First-principles data

When Mg3Pd4Al (I4/mmm) is calculated with DFT (r2SCAN) (remark: metallic, and in good metals electrons carry most of the heat), the electronic thermal conductivity LσT at 300 K (Wiedemann–Franz) is 130 W m⁻¹ K⁻¹, the ratio of bulk modulus to shear modulus is 3.52, the longitudinal speed of sound is 4.75 km/s, the shear wave velocity is 2.16 km/s, the mean sound velocity v_m is 2.43 km/s, the Debye temperature is 292 K and the glass limit of κ_lat is 0.82 W m⁻¹ K⁻¹. We ran DFT (r2SCAN) on Ti2CuAg (P4mm) (remark: metallic, and in good metals electrons carry most of the heat) and found that its electronic thermal conductivity LσT at 300 K (Wiedemann–Franz) is 35 W m⁻¹ K⁻¹, its ratio of bulk modulus to shear modulus is 2.26, its longitudinal speed of sound is 5.47 km/s, its shear wave velocity is 2.88 km/s, its mean sound velocity v_m is 3.22 km/s, its Debye temperature is 385 K and its glass limit of κ_lat is 1.0 W m⁻¹ K⁻¹. We ran DFT (r2SCAN) on ordered TiNiCuIn0.5Al0.5 (P-4m2) (remark: metallic, and in good metals electrons carry most of the heat) and found that its electronic thermal conductivity LσT at 300 K (Wiedemann–Franz) is 21 W m⁻¹ K⁻¹, its ratio of bulk modulus to shear modulus is 2.43, its longitudinal speed of sound is 5.75 km/s, its shear wave velocity is 2.96 km/s, its mean sound velocity v_m is 3.32 km/s, its Debye temperature is 413 K and its glass limit of κ_lat is 1.1 W m⁻¹ K⁻¹. When TiMnCo2Ir2Ga2 (P-4m2) is calculated with DFT (r2SCAN) (remark: metallic, and in good metals electrons carry most of the heat), the electronic thermal conductivity at 300 K from the Wiedemann–Franz law (PBEsol) is 28 W m⁻¹ K⁻¹, the ratio of bulk modulus to shear modulus is 2.36, the longitudinal speed of sound is 5.24 km/s, the shear wave velocity is 2.73 km/s, the mean sound velocity v_m is 3.05 km/s, the Debye temperature is 385 K and the glass limit of κ_lat is 1.1 W m⁻¹ K⁻¹. When Ti2WPd (P4/mmm) is calculated with DFT (r2SCAN) (remark: metallic, and in good metals electrons carry most of the heat), the electronic thermal conductivity LσT at 300 K (Wiedemann–Franz) is 41 W m⁻¹ K⁻¹, the ratio of bulk modulus to shear modulus is 2.88, the longitudinal speed of sound is 5.12 km/s, the shear wave velocity is 2.50 km/s, the mean sound velocity v_m is 2.80 km/s, the Debye temperature is 333 K and the glass limit of κ_lat is 0.90 W m⁻¹ K⁻¹. When Hf4InGeN2 (P-6m2) is calculated with DFT (r2SCAN) (remark: metallic, and in good metals electrons carry most of the heat), the electronic thermal conductivity LσT at 300 K (Wiedemann–Franz) is 22 W m⁻¹ K⁻¹, the ratio of bulk modulus to shear modulus is 1.84, the longitudinal speed of sound is 4.87 km/s, the shear wave velocity is 2.73 km/s, the mean sound velocity v_m is 3.04 km/s, the Debye temperature is 360 K and the glass limit of κ_lat is 0.91 W m⁻¹ K⁻¹. When Cu2HfAl (P6_3/mmc) is calculated with DFT (r2SCAN) (remark: metallic, and in good metals electrons carry most of the heat), the electronic thermal conductivity LσT at 300 K (Wiedemann–Franz) is 34 W m⁻¹ K⁻¹, the ratio of bulk modulus to shear modulus is 1.79, the longitudinal speed of sound is 5.26 km/s, the shear wave velocity is 2.98 km/s, the mean sound velocity v_m is 3.31 km/s, the Debye temperature is 400 K and the glass limit of κ_lat is 1.0 W m⁻¹ K⁻¹. We ran DFT (r2SCAN) on NiIrSn4 (P4/mmm) (remark: metallic, and in good metals electrons carry most of the heat) and found that its electronic thermal conductivity LσT at 300 K (Wiedemann–Franz) is 60 W m⁻¹ K⁻¹, its ratio of bulk modulus to shear modulus is 2.56, its longitudinal speed of sound is 4.17 km/s, its shear wave velocity is 2.11 km/s, its mean sound velocity v_m is 2.37 km/s, its Debye temperature is 257 K and its glass limit of κ_lat is 0.62 W m⁻¹ K⁻¹. We ran DFT (r2SCAN) on CaAg10Al2 (Fmmm) (remark: metallic, and in good metals electrons carry most of the heat) and found that its electronic thermal conductivity at 300 K from the Wiedemann–Franz law (PBEsol) is 76 W m⁻¹ K⁻¹, its ratio of bulk modulus to shear modulus is 3.26, its longitudinal speed of sound is 3.94 km/s, its shear wave velocity is 1.84 km/s, its mean sound velocity v_m is 2.07 km/s, its Debye temperature is 233 K and its glass limit of κ_lat is 0.61 W m⁻¹ K⁻¹. When ErNi4B (P6/mmm) is calculated with DFT (r2SCAN) (remark: metallic, and in good metals electrons carry most of the heat), the electronic thermal conductivity LσT at 300 K (Wiedemann–Franz) is 40 W m⁻¹ K⁻¹, the ratio of bulk modulus to shear modulus is 2.09, the longitudinal speed of sound is 5.55 km/s, the shear wave velocity is 3.00 km/s, the mean sound velocity v_m is 3.35 km/s, the Debye temperature is 436 K and the glass limit of κ_lat is 1.2 W m⁻¹ K⁻¹. We ran DFT (r2SCAN) on BaCuAl2 (Cmcm) (remark: metallic, and in good metals electrons carry most of the heat) and found that its electronic thermal conductivity LσT at 300 K (Wiedemann–Franz) is 27 W m⁻¹ K⁻¹, its ratio of bulk modulus to shear modulus is 1.54, its longitudinal speed of sound is 4.56 km/s, its shear wave velocity is 2.69 km/s, its mean sound velocity v_m is 2.98 km/s, its Debye temperature is 309 K and its glass limit of κ_lat is 0.67 W m⁻¹ K⁻¹. We ran DFT (r2SCAN) on YV2Ge2 (I4/mmm) (remark: metallic, and in good metals electrons carry most of the heat) and found that its electronic thermal conductivity LσT at 300 K (Wiedemann–Franz) is 28 W m⁻¹ K⁻¹, its ratio of bulk modulus to shear modulus is 1.78, its longitudinal speed of sound is 5.33 km/s, its shear wave velocity is 3.02 km/s, its mean sound velocity v_m is 3.36 km/s, its Debye temperature is 385 K and its glass limit of κ_lat is 0.94 W m⁻¹ K⁻¹. We ran DFT (r2SCAN) on BaAuIn3 (I4mm) (remark: metallic, and in good metals electrons carry most of the heat) and found that its electronic thermal conductivity LσT at 300 K (Wiedemann–Franz) is 42 W m⁻¹ K⁻¹, its ratio of bulk modulus to shear modulus is 2.13, its longitudinal speed of sound is 3.24 km/s, its shear wave velocity is 1.74 km/s, its mean sound velocity v_m is 1.94 km/s, its Debye temperature is 191 K and its glass limit of κ_lat is 0.41 W m⁻¹ K⁻¹. We ran DFT (r2SCAN) on Er3Cu4Si4 (Immm) (remark: metallic, and in good metals electrons carry most of the heat) and found that its electronic thermal conductivity LσT at 300 K (Wiedemann–Franz) is 37 W m⁻¹ K⁻¹, its ratio of bulk modulus to shear modulus is 1.37, its longitudinal speed of sound is 5.40 km/s, its shear wave velocity is 3.28 km/s, its mean sound velocity v_m is 3.63 km/s, its Debye temperature is 426 K and its glass limit of κ_lat is 1.0 W m⁻¹ K⁻¹. When Ti3Mo2Rh (P4/mmm) is calculated with DFT (r2SCAN) (remark: metallic, and in good metals electrons carry most of the heat), the electronic thermal conductivity LσT at 300 K (Wiedemann–Franz) is 29 W m⁻¹ K⁻¹, the ratio of bulk modulus to shear modulus is 4.53, the longitudinal speed of sound is 5.58 km/s, the shear wave velocity is 2.31 km/s, the mean sound velocity v_m is 2.61 km/s, the Debye temperature is 313 K and the glass limit of κ_lat is 0.92 W m⁻¹ K⁻¹. We ran DFT (r2SCAN) on SrPdCd2 (Cmcm) (remark: metallic, and in good metals electrons carry most of the heat) and found that its electronic thermal conductivity LσT at 300 K (Wiedemann–Franz) is 33 W m⁻¹ K⁻¹, its ratio of bulk modulus to shear modulus is 2.49, its longitudinal speed of sound is 3.24 km/s, its shear wave velocity is 1.66 km/s, its mean sound velocity v_m is 1.86 km/s, its Debye temperature is 192 K and its glass limit of κ_lat is 0.44 W m⁻¹ K⁻¹. When CaCu2Si (R-3m) is calculated with DFT (r2SCAN) (remark: metallic, and in good metals electrons carry most of the heat), the electronic thermal conductivity LσT at 300 K (Wiedemann–Franz) is 43 W m⁻¹ K⁻¹, the ratio of bulk modulus to shear modulus is 1.97, the longitudinal speed of sound is 5.24 km/s, the shear wave velocity is 2.88 km/s, the mean sound velocity v_m is 3.21 km/s, the Debye temperature is 366 K and the glass limit of κ_lat is 0.90 W m⁻¹ K⁻¹. When MgPt5As (P4/mmm) is calculated with DFT (r2SCAN) (remark: metallic, and in good metals electrons carry most of the heat), the electronic thermal conductivity LσT at 300 K (Wiedemann–Franz) is 48 W m⁻¹ K⁻¹, the ratio of bulk modulus to shear modulus is 2.59, the longitudinal speed of sound is 4.37 km/s, the shear wave velocity is 2.20 km/s, the mean sound velocity v_m is 2.47 km/s, the Debye temperature is 293 K and the glass limit of κ_lat is 0.77 W m⁻¹ K⁻¹. When IrPtCuGa (F-43m) is calculated with DFT (r2SCAN) (remark: metallic, and in good metals electrons carry most of the heat), the electronic thermal conductivity LσT at 300 K (Wiedemann–Franz) is 150 W m⁻¹ K⁻¹, the ratio of bulk modulus to shear modulus is 3.28, the longitudinal speed of sound is 4.56 km/s, the shear wave velocity is 2.12 km/s, the mean sound velocity v_m is 2.39 km/s, the Debye temperature is 298 K and the glass limit of κ_lat is 0.86 W m⁻¹ K⁻¹. When Y5Ru2 (C2/c) is calculated with DFT (r2SCAN) (remark: metallic, and in good metals electrons carry most of the heat), the electronic thermal conductivity LσT at 300 K (Wiedemann–Franz) is 4.2 W m⁻¹ K⁻¹, the ratio of bulk modulus to shear modulus is 2.31, the longitudinal speed of sound is 4.09 km/s, the shear wave velocity is 2.14 km/s, the mean sound velocity v_m is 2.39 km/s, the Debye temperature is 240 K and the glass limit of κ_lat is 0.53 W m⁻¹ K⁻¹. When LaAuIn (P-62m) is calculated with DFT (r2SCAN) (remark: metallic, and in good metals electrons carry most of the heat), the electronic thermal conductivity LσT at 300 K (Wiedemann–Franz) is 16 W m⁻¹ K⁻¹, the ratio of bulk modulus to shear modulus is 2.22, the longitudinal speed of sound is 3.56 km/s, the shear wave velocity is 1.89 km/s, the mean sound velocity v_m is 2.11 km/s, the Debye temperature is 213 K and the glass limit of κ_lat is 0.47 W m⁻¹ K⁻¹. When NbAl (Cmmm) is calculated with DFT (r2SCAN) (remark: metallic, and in good metals electrons carry most of the heat), the electronic thermal conductivity LσT at 300 K (Wiedemann–Franz) is 73 W m⁻¹ K⁻¹, the ratio of bulk modulus to shear modulus is 2.05, the longitudinal speed of sound is 6.52 km/s, the shear wave velocity is 3.55 km/s, the mean sound velocity v_m is 3.96 km/s, the Debye temperature is 461 K and the glass limit of κ_lat is 1.2 W m⁻¹ K⁻¹. We ran DFT (r2SCAN) on TiTa5Ir2 (P-4m2) (remark: metallic, and in good metals electrons carry most of the heat) and found that its electronic thermal conductivity LσT at 300 K (Wiedemann–Franz) is 30 W m⁻¹ K⁻¹, its ratio of bulk modulus to shear modulus is 1.98, its longitudinal speed of sound is 4.99 km/s, its shear wave velocity is 2.75 km/s, its mean sound velocity v_m is 3.06 km/s, its Debye temperature is 356 K and its glass limit of κ_lat is 0.89 W m⁻¹ K⁻¹. When BaRh3Ga2 (P6/mmm) is calculated with DFT (r2SCAN) (remark: metallic, and in good metals electrons carry most of the heat), the electronic thermal conductivity LσT at 300 K (Wiedemann–Franz) is 57 W m⁻¹ K⁻¹, the ratio of bulk modulus to shear modulus is 2.05, the longitudinal speed of sound is 4.85 km/s, the shear wave velocity is 2.64 km/s, the mean sound velocity v_m is 2.94 km/s, the Debye temperature is 332 K and the glass limit of κ_lat is 0.81 W m⁻¹ K⁻¹. When Ti3GaC2 MAX phase is calculated with DFT (r2SCAN) (remark: metallic, and in good metals electrons carry most of the heat), the electronic thermal conductivity LσT at 300 K (Wiedemann–Franz) is 38 W m⁻¹ K⁻¹, the ratio of bulk modulus to shear modulus is 1.27, the longitudinal speed of sound is 8.20 km/s, the shear wave velocity is 5.09 km/s, the mean sound velocity v_m is 5.61 km/s, the Debye temperature is 720 K and the glass limit of κ_lat is 1.9 W m⁻¹ K⁻¹. We ran DFT (r2SCAN) on Ta2Pd (P4/nmm) (remark: metallic, and in good metals electrons carry most of the heat) and found that its electronic thermal conductivity LσT at 300 K (Wiedemann–Franz) is 32 W m⁻¹ K⁻¹, its ratio of bulk modulus to shear modulus is 2.93, its longitudinal speed of sound is 4.47 km/s, its shear wave velocity is 2.16 km/s, its mean sound velocity v_m is 2.43 km/s, its Debye temperature is 282 K and its glass limit of κ_lat is 0.74 W m⁻¹ K⁻¹. We ran DFT (r2SCAN) on BaMgAgAu (R3m) (remark: metallic, and in good metals electrons carry most of the heat) and found that its electronic thermal conductivity LσT at 300 K (Wiedemann–Franz) is 41 W m⁻¹ K⁻¹, its ratio of bulk modulus to shear modulus is 2.25, its longitudinal speed of sound is 3.07 km/s, its shear wave velocity is 1.62 km/s, its mean sound velocity v_m is 1.81 km/s, its Debye temperature is 178 K and its glass limit of κ_lat is 0.38 W m⁻¹ K⁻¹. When L21 ScPd2Al is calculated with DFT (r2SCAN) (remark: metallic, and in good metals electrons carry most of the heat), the electronic thermal conductivity LσT at 300 K (Wiedemann–Franz) is 37 W m⁻¹ K⁻¹, the ratio of bulk modulus to shear modulus is 3.27, the longitudinal speed of sound is 5.20 km/s, the shear wave velocity is 2.42 km/s, the mean sound velocity v_m is 2.73 km/s, the Debye temperature is 323 K and the glass limit of κ_lat is 0.88 W m⁻¹ K⁻¹. We ran DFT (r2SCAN) on Ni6GeAs (P4/mmm) (remark: metallic, and in good metals electrons carry most of the heat) and found that its electronic thermal conductivity LσT at 300 K (Wiedemann–Franz) is 23 W m⁻¹ K⁻¹, its ratio of bulk modulus to shear modulus is 2.43, its longitudinal speed of sound is 5.89 km/s, its shear wave velocity is 3.04 km/s, its mean sound velocity v_m is 3.40 km/s, its Debye temperature is 454 K and its glass limit of κ_lat is 1.3 W m⁻¹ K⁻¹. When CaRh2P2 (I4/mmm) is calculated with DFT (r2SCAN) (remark: metallic, and in good metals electrons carry most of the heat), the electronic thermal conductivity LσT at 300 K (Wiedemann–Franz) is 12 W m⁻¹ K⁻¹, the ratio of bulk modulus to shear modulus is 1.87, the longitudinal speed of sound is 6.17 km/s, the shear wave velocity is 3.45 km/s, the mean sound velocity v_m is 3.84 km/s, the Debye temperature is 458 K and the glass limit of κ_lat is 1.2 W m⁻¹ K⁻¹. When CaHfPt2 (P4/mmm) is calculated with DFT (r2SCAN) (remark: metallic, and in good metals electrons carry most of the heat), the electronic thermal conductivity LσT at 300 K (Wiedemann–Franz) is 51 W m⁻¹ K⁻¹, the ratio of bulk modulus to shear modulus is 2.48, the longitudinal speed of sound is 3.61 km/s, the shear wave velocity is 1.85 km/s, the mean sound velocity v_m is 2.07 km/s, the Debye temperature is 227 K and the glass limit of κ_lat is 0.55 W m⁻¹ K⁻¹. When CoNiSi4 (R-3m) is calculated with DFT (r2SCAN) (remark: metallic, and in good metals electrons carry most of the heat), the electronic thermal conductivity LσT at 300 K (Wiedemann–Franz) is 110 W m⁻¹ K⁻¹, the ratio of bulk modulus to shear modulus is 2.15, the longitudinal speed of sound is 7.79 km/s, the shear wave velocity is 4.17 km/s, the mean sound velocity v_m is 4.66 km/s, the Debye temperature is 596 K and the glass limit of κ_lat is 1.7 W m⁻¹ K⁻¹.